First-principles data

rhombohedral Ag$_8$SF$_6$ in No. 148 by r2SCAN+rVV10 → ρ$_{calc}$ 7.17 g/cc, energy relative to the most stable decomposition products 23 meV/atom, E$_{coh}$ 3.20 eV atom⁻¹
InAlSb2 in R3m, temperature: 600, bands: hse06, carriers: holes, doping: 19 by AMSET without the carriers' screening of phonons (r2SCAN's bands fitted to HSE06's, with spin-orbit coupling) → AMSET-predicted Seebeck coefficient α at n$_h$ = 10¹⁹ cm⁻³ and T = 600 K 291 μV/K, peak thermoelectric power factor (PF) for holes calculated with AMSET at 600 K 26.1 μW/(cm K²), doping-optimised p-type AMSET power factor along the most favourable axis at 600 K 29.6 μW/(cm K²), ratio of the maximum p-type power factor along the best axis to the worst-axis power factor at the same carrier concentration (AMSET, 600 K) 1.5, dimensionless figure of merit at 600 K, optimized over hole concentration, for an assumed phonon thermal conductivity 0.76
Zr2CdC in R-3m by DFT-PBEsol → bulk elastic modulus 116 GPa
Rh4AgIn5 in P3m1 by r2SCAN, with independent particles → film extinction coefficient at 193 nm 1.79, n (film, λ = 193 nm) 1.59, thickness for OD 3 at 193 nm 61 nm